Simulation summary

formula & space group & method & remark & direction-averaged hole mass m_h (harmonic mean) [m_e] \\
\hline
barium calcium hafnium oxide Ba7CaHf8O24 & Pm-3m & DFT (PBEsol) & doubtful & 1.201 \\